a calculation of effective masses (r²SCAN on HSE06's structure, without spin-orbit coupling) run on monoclinic Na2CO3 (C2/m) finished: lowest hole effective mass in any crystal direction = 2.03 mₑ, effective hole mass m_h* along the direction of largest mass = 42.6 mₑ, energy separation to the next band at the valence band maximum = 0.14 eV, minimum same-k energy spacing from the lowest conduction band to the next near the conduction band minimum in r²SCAN = 1.44 eV, closest approach in energy of the top valence band to the next lower band around the VBM = 0.03 eV, energy separation between the CBM and the opposite-spin conduction band edge = 0.00 eV
a calculation of effective masses (r²SCAN on HSE06's structure, without spin-orbit coupling) run on LiCdBO3 (P-6) finished: lowest hole effective mass in any crystal direction = 2.01 mₑ, effective hole mass m_h* along the direction of largest mass = 2.62 mₑ, energy separation to the next band at the valence band maximum = 0.60 eV, smallest splitting between the lowest and next conduction bands near the conduction band minimum = 2.15 eV, closest approach in energy of the top valence band to the next lower band around the VBM = 0.41 eV, energy separation between the CBM and the opposite-spin conduction band edge = 0.00 eV
a calculation of effective masses (r²SCAN on HSE06's structure, without spin-orbit coupling) run on orthorhombic AlSbO4 (Cmmm) finished: lowest hole effective mass in any crystal direction = 1.057 mₑ, effective hole mass m_h* along the direction of largest mass = 1.769 mₑ, energy separation to the next band at the valence band maximum = 0.69 eV
a calculation of effective masses (r²SCAN on HSE06+D3's structure, without spin-orbit coupling) run on MgIn2Se4 (R-3m) finished: lowest hole effective mass in any crystal direction = 1.62 mₑ, energy separation to the next band at the valence band maximum = 0.24 eV, smallest splitting between the lowest and next conduction bands near the conduction band minimum = 1.15 eV, closest approach in energy of the top valence band to the next lower band around the VBM = 0.00 eV
a calculation of effective masses (r²SCAN on HSE06's structure, without spin-orbit coupling) run on rhombohedral thallium lutetium gallium sulfide TlLu2GaS4 (R-3m) finished: lowest hole effective mass in any crystal direction = 0.20 mₑ, effective hole mass m_h* along the direction of largest mass = 0.57 mₑ, energy separation to the next band at the valence band maximum = 1.42 eV, smallest splitting between the lowest and next conduction bands near the conduction band minimum = 0.37 eV, closest approach in energy of the top valence band to the next lower band around the VBM = 1.27 eV
a calculation of effective masses (r²SCAN on HSE06+D3's structure, without spin-orbit coupling) run on 1T-SnSe2 (P-3m1) finished: lowest hole effective mass in any crystal direction = 0.30 mₑ, effective hole mass m_h* along the direction of largest mass = 1.45 mₑ, energy separation to the next band at the valence band maximum = 0.62 eV, smallest splitting between the lowest and next conduction bands near the conduction band minimum = 3.51 eV, closest approach in energy of the top valence band to the next lower band around the VBM = 0.09 eV, larger of the average electron and hole effective masses in r2SCAN = 0.63 mₑ
a calculation of effective masses (r²SCAN on HSE06's structure, without spin-orbit coupling) run on tetragonal GaBN2 (I-42d) finished: lowest hole effective mass in any crystal direction = 0.82 mₑ, effective hole mass m_h* along the direction of largest mass = 0.91 mₑ, energy separation to the next band at the valence band maximum = 0.11 eV, smallest splitting between the lowest and next conduction bands near the conduction band minimum = 1.03 eV, closest approach in energy of the top valence band to the next lower band around the VBM = 0.04 eV
r²SCAN+rVV10 run on Ag2Cd5In4Se12 (P21) finished: lowest hole effective mass in any crystal direction = 0.71 mₑ, effective hole mass m_h* along the direction of largest mass = 4.26 mₑ, DOS effective mass m_d* for holes = 1.97 mₑ, energy separation to the next band at the valence band maximum = 0.02 eV, closest approach in energy of the top valence band to the next lower band around the VBM = 0.00 eV, energy separation between the VBM and the opposite-spin valence band edge = 0.00 eV
a calculation of effective masses (r²SCAN on HSE06's structure, without spin-orbit coupling) run on rhombohedral Zn2GaSbO6 (R3) finished: lowest hole effective mass in any crystal direction = 2.82 mₑ, effective hole mass m_h* along the direction of largest mass = 5.34 mₑ, energy separation to the next band at the valence band maximum = 0.01 eV, smallest splitting between the lowest and next conduction bands near the conduction band minimum = 4.27 eV, closest approach in energy of the top valence band to the next lower band around the VBM = 0.00 eV
r2SCAN run on monoclinic CaGeS2 (P21/m) finished: lowest hole effective mass in any crystal direction = 0.14 mₑ, effective hole mass m_h* along the direction of largest mass = 2.29 mₑ, DOS effective mass m_d* for holes = 0.60 mₑ, energy separation to the next band at the valence band maximum = 1.51 eV, closest approach in energy of the top valence band to the next lower band around the VBM = 1.34 eV, energy separation between the VBM and the opposite-spin valence band edge = 0.00 eV
a calculation of effective masses (r²SCAN on HSE06's structure, without spin-orbit coupling) run on rhombohedral magnesium zinc oxide MgZnO2 (R-3m) finished: lowest hole effective mass in any crystal direction = 2.00 mₑ, effective hole mass m_h* along the direction of largest mass = 2.59 mₑ, energy separation to the next band at the valence band maximum = 0.00 eV, smallest splitting between the lowest and next conduction bands near the conduction band minimum = 3.93 eV, closest approach in energy of the top valence band to the next lower band around the VBM = 0.00 eV
a calculation of effective masses (r²SCAN on HSE06's structure, without spin-orbit coupling) run on cubic barium bismuth scandium oxide Ba2BiScO6 (Fm-3m) finished: lowest hole effective mass in any crystal direction = 2.02 mₑ, effective hole mass m_h* along the direction of largest mass = 2.02 mₑ, energy separation to the next band at the valence band maximum = 0.00 eV, smallest splitting between the lowest and next conduction bands near the conduction band minimum = 2.95 eV, closest approach in energy of the top valence band to the next lower band around the VBM = 0.00 eV
a calculation of effective masses (r²SCAN on HSE06+D3's structure, without spin-orbit coupling) run on SbSeI (Pnma) finished: lowest hole effective mass in any crystal direction = 0.75 mₑ, effective hole mass m_h* along the direction of largest mass = 1.23 mₑ, energy separation to the next band at the valence band maximum = 0.09 eV, smallest splitting between the lowest and next conduction bands near the conduction band minimum = 0.00 eV, closest approach in energy of the top valence band to the next lower band around the VBM = 0.00 eV, larger of the average electron and hole effective masses in r2SCAN = 0.94 mₑ
a calculation of effective masses (r²SCAN on HSE06's structure, without spin-orbit coupling) run on β-Mg3As2 (P-3m1) finished: lowest hole effective mass in any crystal direction = 0.13 mₑ, effective hole mass m_h* along the direction of largest mass = 1.35 mₑ, energy separation to the next band at the valence band maximum = 0.54 eV, smallest splitting between the lowest and next conduction bands near the conduction band minimum = 0.57 eV, closest approach in energy of the top valence band to the next lower band around the VBM = 0.45 eV
a calculation of effective masses (r²SCAN on HSE06+D3's structure, without spin-orbit coupling) run on monoclinic zirconium chloride ZrCl4 (P2/c) finished: lowest hole effective mass in any crystal direction = 1.80 mₑ, effective hole mass m_h* along the direction of largest mass = 37.18 mₑ, DOS effective mass m_d* for holes = 5.73 mₑ, energy separation to the next band at the valence band maximum = 0.04 eV, closest approach in energy of the top valence band to the next lower band around the VBM = 0.00 eV
a calculation of effective masses (r²SCAN on HSE06's structure, without spin-orbit coupling) run on tetragonal Mg4ScPS4 (P42/m) finished: lowest hole effective mass in any crystal direction = 0.19 mₑ, effective hole mass m_h* along the direction of largest mass = 32.91 mₑ, energy separation to the next band at the valence band maximum = 0.33 eV, smallest splitting between the lowest and next conduction bands near the conduction band minimum = 0.22 eV, closest approach in energy of the top valence band to the next lower band around the VBM = 0.25 eV, energy separation between the CBM and the opposite-spin conduction band edge = 0.00 eV
a calculation of effective masses (r²SCAN on HSE06's structure, without spin-orbit coupling) run on rhombohedral calcium cadmium tin oxide CaCdSn2O6 (R3) finished: lowest hole effective mass in any crystal direction = 5.46 mₑ, effective hole mass m_h* along the direction of largest mass = 6.78 mₑ, energy separation to the next band at the valence band maximum = 0.35 eV, minimum same-k energy spacing from the lowest conduction band to the next near the conduction band minimum in r²SCAN = 4.25 eV, closest approach in energy of the top valence band to the next lower band around the VBM = 0.03 eV
a calculation of effective masses (r²SCAN on HSE06's structure, without spin-orbit coupling) run on trigonal CuZn4PS3 (P3m1) finished: lowest hole effective mass in any crystal direction = 0.18 mₑ, energy separation to the next band at the valence band maximum = 0.00 eV, smallest splitting between the lowest and next conduction bands near the conduction band minimum = 0.62 eV, closest approach in energy of the top valence band to the next lower band around the VBM = 0.00 eV, energy separation between the CBM and the opposite-spin conduction band edge = 0.00 eV, energy separation between the VBM and the opposite-spin valence band edge = 0.00 eV
a calculation of effective masses (r²SCAN on HSE06's structure, without spin-orbit coupling) run on ZnBeSe2 (Cm) finished: lowest hole effective mass in any crystal direction = 0.23 mₑ, effective hole mass m_h* along the direction of largest mass = 4.13 mₑ, energy separation to the next band at the valence band maximum = 0.15 eV, smallest splitting between the lowest and next conduction bands near the conduction band minimum = 0.50 eV, closest approach in energy of the top valence band to the next lower band around the VBM = 0.08 eV
a calculation of effective masses (r²SCAN on HSE06's structure, without spin-orbit coupling) run on tetragonal LiHfON (P4/mmm) finished: lowest hole effective mass in any crystal direction = 0.16 mₑ, effective hole mass m_h* along the direction of largest mass = 1.68 mₑ, energy separation to the next band at the valence band maximum = 0.00 eV, smallest splitting between the lowest and next conduction bands near the conduction band minimum = 4.80 eV, closest approach in energy of the top valence band to the next lower band around the VBM = 0.00 eV, energy separation between the CBM and the opposite-spin conduction band edge = 0.00 eV
a calculation of effective masses (r²SCAN on HSE06's structure, without spin-orbit coupling) run on rhombohedral potassium magnesium tantalum oxide K2MgTa2O7 (R-3m) finished: lowest hole effective mass in any crystal direction = 2.17 mₑ, energy separation to the next band at the valence band maximum = 0.30 eV, smallest splitting between the lowest and next conduction bands near the conduction band minimum = 1.43 eV, closest approach in energy of the top valence band to the next lower band around the VBM = 0.13 eV
a calculation of effective masses (r²SCAN on HSE06's structure, without spin-orbit coupling) run on orthorhombic CdGaPS (Pmn21) finished: lowest hole effective mass in any crystal direction = 0.19 mₑ, effective hole mass m_h* along the direction of largest mass = 4.61 mₑ, energy separation to the next band at the valence band maximum = 0.10 eV, smallest splitting between the lowest and next conduction bands near the conduction band minimum = 0.74 eV, closest approach in energy of the top valence band to the next lower band around the VBM = 0.02 eV, larger of the average electron and hole effective masses in r2SCAN = 0.42 mₑ
a calculation of effective masses (r²SCAN on HSE06's structure, without spin-orbit coupling) run on trigonal magnesium cadmium arsenide Mg2CdAs2 (P-3m1) finished: lowest hole effective mass in any crystal direction = 0.17 mₑ, effective hole mass m_h* along the direction of largest mass = 1.80 mₑ, energy separation to the next band at the valence band maximum = 0.51 eV, smallest splitting between the lowest and next conduction bands near the conduction band minimum = 1.60 eV, closest approach in energy of the top valence band to the next lower band around the VBM = 0.27 eV, larger of the average electron and hole effective masses in r2SCAN = 0.42 mₑ
a calculation of effective masses (r²SCAN on HSE06's structure, without spin-orbit coupling) run on orthorhombic magnesium platinum oxide MgPt3O6 (Cmmm) finished: lowest hole effective mass in any crystal direction = 0.26 mₑ, effective hole mass m_h* along the direction of largest mass = 44.5 mₑ, energy separation to the next band at the valence band maximum = 1.59 eV, smallest splitting between the lowest and next conduction bands near the conduction band minimum = 0.04 eV, closest approach in energy of the top valence band to the next lower band around the VBM = 1.24 eV, larger of the average electron and hole effective masses in r2SCAN = 2.36 mₑ